crystal & symmetry & system & method & result & lab value \\
\hline
orthorhombic Mg$_{2}$Sn$_{3}$S$_{4}$Se & Imm2 & - & PET-OMat-S (machine-learned potential) & atomic volume 23.1 A^3/atom & - \\
rock-salt TiN & - & - & DFT (PBE) & elastic stiffness coefficient c$_{44}$ 163.0 GPa; ν$_{VRH}$ 0.227; v$_{L}$ (polycrystal) 9.941 km/s; speed of sound (shear waves, polycrystal) 5.906 km/s; Debye temperature from elastic constants 915.6 K & C44 163 GPa (cubic), Poisson's ratio 0.25, longitudinal speed of sound 9.4 km/s (Brillouin scattering), transverse speed of sound 5.72 km/s (Brillouin scattering), Debye temperature 636 K (rock-salt (B1)) \\
triclinic Li$_{2}$BiAsF$_{12}$ & P$\bar{1}$ & biaxial ε$_{∥}$ = +1.6%, (001) plane & B3LYP & computed E$_{g}$ 4.97 eV & - \\
RbCo2F7 & Cmmm & - & PBE+U & ΔE$_{f}$ -2.35 eV atom⁻¹ & - \\